{"formula": "Al2BaSr", "sg": "Amm2", "xc": "WC", "remark": "doubtful: it includes the strain energy of another functional's geometry", "formation energy [eV/atom]": -0.15}
{"formula": "CdZn2BeTe4", "sg": "P-42m", "xc": "DFT (PBEsol)", "formation energy [eV/atom]": -0.36}
{"formula": "MgCN2", "sg": "R-3m", "case": "at 4 GPa", "xc": "DFT (r2SCAN)", "change in volume [%]": -3.688}
{"formula": "Ag2GeSTe2", "sg": "Cmc21", "xc": "hybrid DFT (HSE06)", "theoretical smallest direct gap [eV]": 0.867}